Simulation summary

According to hybrid DFT (HSE06), orthorhombic Al3BC (Pnma, No. 62) has a computed band gap of 1.01 eV.
In the lab, CuAlTe2 (I-42d) shows a band gap of 2.06 eV (approximate). According to hybrid DFT (HSE06), CuAlTe2 (Pmc21) has a computed band gap of 1.72 eV.